Simulation summary

1. Mn6Fe3Co2Ni [Cc]: MACE-MPA-0 (machine-learned potential) shear modulus (Hill average) 101.2 GPa, Young's modulus (Hill average) 255.4 GPa, highest zone-centre vibration of the computed cell 250.3 cm⁻¹, energy relative to the Cm order with 67% unlike pairs 0.574 meV/atom, Poisson's ratio (Hill average) 0.262, longitudinal speed of sound in a polycrystal 5.988 km/s